A Zr atom (in Cl3Zr; bonded to 3 Cl, and to 2 O of the surface) of the adsorbed product of the step O-H* + ZrCl4 → O-ZrCl3* + HCl on amorphous HfO₂ surface with OH at an areal density of 6.7 nm⁻² (coverage = 0.84/nm2) was studied in PBEsol ΔSCF on r2SCAN+rVV10 geometries (remark: its lab check passed, but had no case like this; one small patch, and a learned potential made the glass; its calibration, in a metal, may not carry over; the product may have lower forms; less sure for a transition metal in a compound), where its Zr 3d5/2 core ionization energy (relative to the vacuum level of the surface with no adsorbate, calibrated using one experimental peak) equals 186.04 eV.
Within HSE06 ΔSCF on r2SCAN+rVV10 geometries, a surface Zr atom (bonded to 6 O, and to I of the adsorbate; 1.4 Å below the adsorbate-free surface's top heavy atom; one of 4 alike) beside intact adsorbed HfI4 on clean monoclinic ZrO₂(1̄11) slab (coverage = 0.75/nm2) (remark: its lab check passed, but had no case like this; its calibration, in a metal, may not carry over; less sure for a transition metal in a compound) is found to have a Zr 3d5/2 core ionization energy (relative to the vacuum level of the surface with no adsorbate, calibrated using one experimental peak) of 186.57 eV.